Computed values

Task: estimate the PBEsol on HSE06 geometries result for magnesium on the zirconium site paired with a missing oxygen atom in monoclinic zirconia (charge +1, spin 1/2, on the O site with 3 Zr at a mean 2.09 Å, about C1 symmetry, nucleus: Zr with 7 O at 2.05 to 2.31 Å, 2.31 Å from the atom with the most spin) (remark: this charge is never the stable one; the isotropic part lacks core polarization).
Answer: b(⁹¹Zr) (axial hf coupling, A∥ = a + 2b) -0.55 MHz